First-principles data

Compound & Case & Method & r(Hf-N), bond formed, in the product geometry [Å] \\
\hline
β-Si3N4(0001) surface with 6.0 NH2/nm² and 6.0 NH/nm² & reaction N-H* + Hf(OMe)4 → N-Hf(OMe)3* + MeOH (first ligand exchange), cell cross-section 1.50 nm² parallel to the surface & r²SCAN+rVV10 & 2.02 \\